amorphous phase of In-Ga-Zn-O with 4:1:1 cation stoichiometry, O atom (neighbours Zn at 2.02 Å (which has 5 O), In at 2.15 Å (6 O), In at 2.17 Å (6 O), In at 2.20 Å (5 O)), lower-energy rearrangement of defect-free quenched sample 4, with a broadening of 1 eV, photon energies calibrated to the peak measured for ZnO
functional: r²SCAN with a full core hole
remark: such values missed their lab check; a learned potential made the glass
onset of the O K-edge absorption (where the cross-section reaches 0.25 Mb): 531.96 eV
centroid of the O K-edge absorption (over 528 to 548 eV): 538.42 eV
peak energy of the O K-edge absorption (1st of 2 peaks): 534.9 eV
peak energy of the O K-edge absorption (2nd of 2 peaks): 537.1 eV

SiH3I adsorbed on Si-terminated ZrSi2(021) (axes c < a < b)
functional: rev-vdW-DF2
zero-point energy change on adsorption: 0.02 eV
net Bader charge on the adsorbate: -0.15 e
work function change on adsorption (one adsorbate per 0.92 nm²): 0.21 eV
highest harmonic wavenumber of the adsorbate: 2197 cm-1